EuHfSi2O7 (C2, no. 5); r2SCAN shifted to the HSE06 gap; calculated onset above band gap: 0.21 eV; onset of direct absorption at 10 per μm: 3.21 eV; direct absorption at 589 nm: 0.00 per μm; efficiency of an ideal solar cell 0.5 μm thick by direct absorption: 5.3 %
MgTcCl6 (C2/m, no. 12); r2SCAN+rVV10 shifted to the HSE06 gap; calculated onset above band gap: 0.49 eV; onset of direct absorption at 10 per μm: 3.12 eV; direct absorption at 589 nm: 0.00 per μm; efficiency of an ideal solar cell 0.5 μm thick by direct absorption: 5.5 %
CuIn2S3Cl (R-3m, no. 166); r2SCAN shifted to the HSE06 gap; calculated onset above band gap: 0.13 eV; onset of direct absorption at 10 per μm: 2.88 eV; direct absorption at 589 nm: 1.6 per μm; efficiency of an ideal solar cell 0.5 μm thick by direct absorption: 25.1 %
FrGdTe4 (P4/nbm, no. 125); r2SCAN+rVV10 shifted to the HSE06 gap; calculated onset above band gap: 0.96 eV; onset of direct absorption at 10 per μm: 1.89 eV; direct absorption at 589 nm: 15 per μm; efficiency of an ideal solar cell 0.5 μm thick by direct absorption: 11.7 %
TiS2 (P63mc); r2SCAN+rVV10 shifted to the HSE06 gap; calculated onset above band gap: 0.42 eV; onset of direct absorption at 10 per μm: 1.24 eV; direct absorption at 589 nm: 25 per μm; efficiency of an ideal solar cell 0.5 μm thick by direct absorption: 17.1 %
YAgSnS3 (Pnma); r2SCAN shifted to the HSE06 gap; calculated onset above band gap: 0.18 eV; onset of direct absorption at 10 per μm: 2.84 eV; direct absorption at 589 nm: 0.00 per μm; efficiency of an ideal solar cell 0.5 μm thick by direct absorption: 12.6 %
CdSbAt (P2_1/m, no. 11); r2SCAN shifted to the HSE06 gap with spin–orbit coupling; calculated onset above band gap: 0.00 eV; onset of direct absorption at 10 per μm: 1.84 eV; direct absorption at 589 nm: 11 per μm; efficiency of an ideal solar cell 0.5 μm thick by direct absorption: 14.6 %
CdInGaTe2Se2 (C2, no. 5); r2SCAN+rVV10 shifted to the HSE06 gap; calculated onset above band gap: 0.16 eV; onset of direct absorption at 10 per μm: 2.79 eV; direct absorption at 589 nm: 2.1 per μm; efficiency of an ideal solar cell 0.5 μm thick by direct absorption: 22.4 %